DFT results

- Ga1 N1, iron substituting for gallium paired with phosphorus substituting for nitrogen, charge -1, spin 2, about Cs symmetry, nucleus: Ga with 4 N at 1.91 to 1.96 Å, 3.14 Å from the atom with the most spin, mean of 2 alike: PBEsol on HSE06 geometries e²qQ/h for ⁶⁹Ga -11.1 MHz, Voronoi spin population of the atom 0.011 electrons